DFT results

atomic silicon overlayer on the cobalt (0001) surface, 0.85 nm² surface supercell by rev-vdW-DF2 => work function of the adsorbate-covered surface at 1.2 per nm² 5.09 eV, mean net charge per adsorbate from Bader analysis, coverage 1.2 per nm² 0.35 e, work function of the adsorbate-covered surface at 11.8 per nm² 4.85 eV, mean net charge per adsorbate from Bader analysis, coverage 11.8 per nm² 0.12 e, work function of the adsorbate-covered surface at 14.1 per nm² 4.83 eV, mean net charge per adsorbate from Bader analysis, coverage 14.1 per nm² 0.11 e
reaction CHF2O⁺(g, rearranged) → CHF2⁺(g) + O(g), parent molecule: difluoromethoxy radical by ωB97M-V//ωB97X-D3(BJ) (remark: not checked against measurements) => dissociation energy D_0 5.62 eV
gas-phase reaction BMe2(NH2) → BMe(NH2) + Me by a collision-limit estimate on ωB97M(2)//PBE0-D3(BJ) (remark: not checked against measurements) => log10(k∞,max/s⁻¹) at 200 °C -29.7, log10(k∞,max/s⁻¹) at 300 °C -21.2, log10(k∞,max/s⁻¹) at 400 °C -15.3
3C-SiC (space group F-43m), La on Si's site, charge -1, no free-carrier scattering, 1e20 defects/cm³ by PBEsol (partly with r2SCAN force constants) + T-matrix and Boltzmann transport (remark: the same calculation in r2SCAN missed its lab check on dopants that give free carriers; the defect's scattering is probably a little low; may not be converged in the phonon mesh; from a small supercell, whose images affect the defect strongly) => κL (300 K, defect IFC perturbation only) 203 W/mK
gas-phase ion-pair formation e⁻ + Rh(allyl)2 → Rh(allyl)⁺ + allyl⁻ + e⁻ by CCSD(T)//ωB97X-D3(BJ) (remark: not checked against measurements) => reaction threshold energy from thermochemistry at 0 K 9.21 eV
non-crystalline In–Ga–Zn oxide with [In]:[Ga]:[Zn] = 1:1:4, Ga atom (bonded to 4 O; 3.51 Å from the defect) at interstitial H (charge +1; as a hydroxyl; nearest metals Zn at 2.3 Å, Ga at 2.4 Å, Ga at 2.7 Å, Zn at 2.8 Å and Zn at 3.2 Å) by LAK on r2SCAN geometries (remark: such values missed their lab check; a learned potential made the glass; includes a lasting rearrangement of the glass) => ⁷¹Ga C_Q -13.6 MHz
Si2H6/monolayer MoS2, freestanding, molecular adsorption, coverage 0.72 nm⁻² by rev-vdW-DF2//r2SCAN+rVV10 (remark: not checked against measurements) => adsorption energy (negative if bound) -0.30 eV
the gas-phase reaction Hf(NMe2)3(NiPr2) → Hf(NMe2)3 + NiPr2 by a collision-limit estimate on ωB97M-V//PBE0-D3(BJ) (remark: not checked against measurements) => log10(k∞,max/s⁻¹) at 200 °C -23.6, log10(k∞,max/s⁻¹) at 300 °C -15.9, log10(k∞,max/s⁻¹) at 400 °C -10.5
amorphous Al2O3 with 7.2 OH per nm², tricarbonyl(trimethylenemethane)ruthenium adsorbed on a full inhibitor layer of aniline (bound by aniline + OH* → C6H6N* + H2O; 4.5 per nm²), 1.11 nm² cell, gas at 10 Pa by transition-state theory on rev-vdW-DF2//r2SCAN+rVV10 (remark: not checked against measurements; one patch of a glass that a learned potential made; the slab has a lower form; with estimated vibrations) => log₁₀ of the equilibrium fractional surface coverage of the undissociated molecule at 250 °C, reactions excluded -10.5
V_O defect in amorphous In-Ga-Zn oxide, In/Ga/Zn = 1/4/1, sample mean, EF at the conduction-band edge, referenced to ½O2 by DD-PBE0 (remark: a learned potential made the glass; not checked against measurements) => formation energy of the energetically most favourable site, charge +2 3.77 eV, formation energy of the energetically most favourable site, charge 0 2.64 eV
zinc-blende Si0.5Ge0.5 (space group #216), B in an interstitial position, ordered alloy, total magnetic moment 0 μB for q = +1 and 1 μB for q = 0, metastable configuration for q = 0 by HISS (remark: one charge is never the lowest (negative U); such values missed their lab check) => vertical optical ionization energy, electron to the conduction band, initial charge state 0 1.05 eV, vertical transition energy for radiative hole capture, initial charge state 0 0.30 eV
bixbyite-type In2O3(111) prefluorinated with 3.4 F/nm² in bridge sites, after uptake of 0.6 HF/nm², removal of one surface atom as InF3(g), surface unit cell of 1.78 nm² by rev-vdW-DF2//r2SCAN+rVV10 (remark: not checked against measurements; an upper bound) => energy of removal at the most favourable site found, using surface ligands where any are needed 5.89 eV
SiH surface species on a TaSi2(10-12) slab with silicon termination by optB88-vdW//rev-vdW-DF2 (remark: the same calculation in rev-vdW-DF2 missed its lab check) => reaction energy of formation from gaseous SiH4 and gaseous H2 -0.55 eV
bare Cu(111), HfCl4 adsorbed on a full inhibitor layer of CF3COOH (bound by CF3COOH → C2O2F3* + ½ H2; 6.1 per nm²), 1.48 nm² cell by transition-state theory on optB88-vdW//r2SCAN+rVV10 (remark: not checked against measurements; with estimated vibrations) => log10 k_des (k_des in s⁻¹) for desorption of the intact molecule at 150 °C 12.0, log10 k_des (k_des in s⁻¹) for desorption of the intact molecule at 250 °C 12.8
pristine Mo(110), MoOCl4 adsorbed on a full inhibitor layer of bis(dimethylamino)dimethylsilane (bound by SiMe2(NMe2)2 → SiC6H17N2* + ½ H2; 2.0 per nm²), less one molecule per cell,, in-plane cell area 1.54 nm², pressure of the gas 10 Pa by transition-state theory on r2SCAN+rVV10 (remark: not checked against measurements; with estimated vibrations) => log₁₀ of the equilibrium fractional surface coverage of the undissociated molecule at 400 °C, reactions excluded 0.0
non-crystalline In–Ga–Zn oxide with [In]:[Ga]:[Zn] = 5:1:6, O atom (bonded to 3 In and 1 Zn; 2.44 Å from the defect) at an O vacancy holding two H (charge 0; as two H on metals; the missing O was bonded to 1 In and 3 Zn; nearest metals Zn at 1.9 Å, Zn at 1.9 Å, In at 2.1 Å, Zn at 2.2 Å and In at 3.6 Å) by LAK on r2SCAN geometries (remark: such values missed their lab check; a learned potential made the glass) => NQCC C_Q for ¹⁷O 2.86 MHz
amorphous In-Zn oxide (In:Zn = 1:3), O atom (neighbours Zn at 1.89 Å (which has 4 O), Zn at 2.02 Å (4 O), In at 2.10 Å (6 O), Zn at 2.14 Å (4 O)), defect-free, quenched sample 1, 1 eV broadening, energy scale calibrated to ZnO's measured peak by r2SCAN with half a core hole (remark: such values missed their lab check; a learned potential made the glass) => oxygen K-edge photoabsorption onset (defined by σ reaching 0.25 Mb) 532.02 eV, intensity-weighted mean energy of the O K-edge absorption (528–548 eV) 538.69 eV, O K-edge XAS peak position (1st of 3 peaks) 534.2 eV, O K-edge absorption peak energy (2nd of 3 peaks) 538.3 eV, O K-edge XAS peak energy E_peak (3rd of 3) 546.1 eV
TiB2 (space group P6/mmm), interstitial O, most stable site, O next to 1 B, O taken from H2O with release of H2 by PBEsol on rescaled r2SCAN geometries (remark: not checked against measurements) => solution energy E_sol excluding zero-point energy 5.00 eV, zero-point-corrected dissolution energy (zero-point term from r²SCAN) 4.83 eV
F-43m InAs with [C_As] = 1.1×10²¹ cm⁻³ (6.25% of As sites), ordered neutral dopants, r2SCAN+rVV10 lattice parameters of the pristine host, spin-orbit coupling neglected by LAK on r2SCAN geometries (remark: the same calculation in HSE06 missed its lab check) => shift of the absorption onset to higher energy on adding as many holes to the rigid bands of the undoped host 0.534 eV, optical effective mass of the undoped host at the same hole concentration in the rigid-band approximation 0.516 m_e, unscreened plasma energy of the undoped host in the rigid-band approximation at the same hole concentration 1.72 eV
interstitially incorporated N2 molecule in amorphous indium-gallium oxide (In:Ga molar ratio of 1:1), at a void-edge site hosting molecular N2 at q = 0, one N coordinated to In at 2.50 Å, the other not metal-coordinated, EF = EC, N2 gas reference by DD-PBE0 (remark: a learned potential made the glass; not checked against measurements; without dispersion; one site in one model) => formation energy in charge state 0 1.55 eV
hexagonal Ru (space group #194), bound vacancy–nitrogen pair, exposed to N2 gas at 1 bar, equilibrium vacancy population, compound formation suppressed by RPBE on rescaled r2SCAN geometries (remark: not checked against measurements) => log₁₀ solubility of N (N/host atomic ratio) at 100 °C -52.3, log₁₀ solubility of N (N/host atomic ratio) at 400 °C -30.8, log₁₀ solubility of N (N/host atomic ratio) at 800 °C -20.8
Si(100)(2×1) with 0.5 ML OH and 0.5 ML H paired on each dimer, with OH confined to one side of the row, C atom (in C5H8O2; bonded to 3 H and C; one of 2 alike) of reacted acetylacetone (enol) (inserted into a surface Si-Si bond), adsorbed at a surface density of 0.85 × 10¹⁴ per cm² by r2SCAN+rVV10 (remark: other products may be lower) => C-H bond distance 1.09 Å, d_C-C 1.53 Å, perpendicular height above the outermost heavy atom of the adsorbate-free substrate 1.0 Å
ionizing electron–CHF2CHF collision in the gas phase that yields the CHF2 cation, a neutral CHF fragment and 2 free electrons, parent molecule: 1,2,2-trifluoroethyl radical by r2SCAN-D4//ωB97X-D3(BJ) (remark: not checked against measurements) => reaction threshold energy from thermochemistry at 0 K 12.66 eV
slab model of the monoclinic Hf0.5Zr0.5O2 (001) surface (P21/c, free-standing, 6 cation layers), hafnium planes alternating with zirconium planes, each surface having 1 oxygen atom(s) per 27 Å² cell replaced with 2 fluorine atoms apiece by r2SCAN+rVV10 (remark: not checked against measurements; the k-mesh can miss a band edge) => depth of the bulk conduction band minimum below the higher of the two surface vacuum levels 3.40 eV, bulk-referenced electron affinity (lower-vacuum-level side) 3.33 eV